Hf$_4$AuZnC$_2$ (No. 187), neutral Zn antisite on the Hf site (site 1 of 2), 32-atom supercell, elemental reference states; PET-OMAD-S (machine-learned potential); formation energy 2.70 eV